Calculated properties

| Crystal | System | Theory | Remark | O IAO charge (ground state) [e] |
|---|---|---|---|---|
| a-Y2O3/a-SiO2 stack | O atom (bonded to 5 Y at 2.17 to 2.79 Å; 5.0 Å into the amorphous Y2O3 from the interface) in a stack | DFT-HSE06 | one small model of the interface | -0.80 |
| SiO2-covered Si(001) | O atom (bonded to 2 Si at 1.63 Å with an angle of 163°; 3.3 Å from the defect's centre; 2.2 Å into the amorphous SiO2 from the interface) at a Si dangling bond (backed by three Si) with added F (charge 0; at the interface) in a stack | DFT-HSE06 | one small model of the interface | -0.90 |
| a-SiO2/a-InGaZnO4 stack (model 2) | O atom (bonded to 1 W at 1.74 Å and 1 Ga at 2.01 Å with an angle of 140°; bonded to the added W; 6.1 Å into the amorphous InGaZnO4 from the interface) at W on Ga's site with added H (charge +4; 5.9 Å into the amorphous InGaZnO4 from the interface) in a stack | DFT-HSE06 | one small model of the interface; includes a wider rearrangement of the stack | -0.61 |
| a-Al2O3-coated WSe2 monolayer | O atom (bonded to 1 H at 0.96 Å and 1 Al at 1.76 Å with an angle of 114°; 1.1 Å into the amorphous Al2O3 from the interface) in a stack | HSE06 on HSE06+D3(BJ) geometries | one small model of the interface | -0.87 |
| a-HfO2/a-Al2O3 stack | O atom (bonded to 3 Hf at 2.03 to 2.19 Å; 4.9 Å from the defect's centre; 4.1 Å into the amorphous HfO2 from the interface) at an O vacancy (charge 0; 0.3 Å into the amorphous Al2O3 from the interface) in a stack | DFT-HSE06 | one small model of the interface | -0.76 |
| a-HfO2/a-InGaZn4O7 stack | O atom (bonded to 3 Hf at 1.94 to 2.21 Å; 3.2 Å from the defect's centre; 1.9 Å into the amorphous HfO2 from the interface) at an O vacancy with 2 N in place of 2 O beside it (charge +2; 0.8 Å into the amorphous InGaZn4O7 from the interface) in a stack | DFT-HSE06 | one small model of the interface; includes a wider rearrangement of the stack; atoms move off their sites | -0.77 |
| HfO2/SiO2 on Si(001) (model 2) | O atom (bonded to 2 Si at 1.60 to 1.67 Å with an angle of 142°; 1.6 Å from the defect's centre; 0.2 Å into the Si from the Si/SiO2 interface at the channel's lower face) at a Si dangling bond (backed by two Si and one O) (charge +1; 1.0 Å into the Si from the Si/SiO2 interface at the channel's lower face) in a stack | DFT-HSE06 | one small model of the interface | -0.86 |
| monoclinic HfO2(001) on amorphous SiO2 | O atom (bonded to 2 Hf at 1.91 to 1.99 Å with an angle of 158°; 2.6 Å from the defect's centre; 0.6 Å into the monoclinic HfO2 from the interface) at an O vacancy with added 2 H (charge -2; 1.2 Å into the monoclinic HfO2 from the interface) in a stack | DFT-HSE06 | one small model of the interface | -0.70 |
| amorphous La2O3 on amorphous HfO2 | O atom (bonded to 3 La at 2.30 to 2.35 Å; 6.3 Å into the amorphous La2O3 from the interface) in a stack | DFT-HSE06 | one small model of the interface | -0.69 |
| a-ZrO2/a-SiO2 stack | O atom (bonded to 1 Si at 1.59 Å and 1 Zr at 2.07 Å with an angle of 127°; 0.5 Å into the amorphous ZrO2 from the interface) in a stack | DFT-HSE06 | one small model of the interface | -0.91 |
| amorphous HfO2 on amorphous InGa3Zn2O8 | O atom (bonded to 2 Ga at 1.93 to 2.00 Å, 1 Zn at 1.97 Å and 1 In at 2.36 Å; 2.4 Å from the defect's centre; 4.7 Å into the amorphous InGa3Zn2O8 from the interface) at an O vacancy (charge 0; 4.1 Å into the amorphous InGa3Zn2O8 from the interface) in a stack | DFT-HSE06 | one small model of the interface; includes a wider rearrangement of the stack | -0.89 |
| amorphous Al2O3 film on ZnO(11-20) | O atom (bonded to 1 Al at 1.81 Å and 3 Zn at 2.01 to 2.11 Å; 0.5 Å into the ZnO from the interface) in a stack | DFT-HSE06 | one small model of the interface | -1.21 |